Simulation summary

When Ti6VMoC6N2 [Pm, monoclinic] is calculated with GFN1-xTB (tight binding), the energy of mixing from Ti3MoC3N and Ti3VC3N in the R3m structure is -124.1 meV/atom.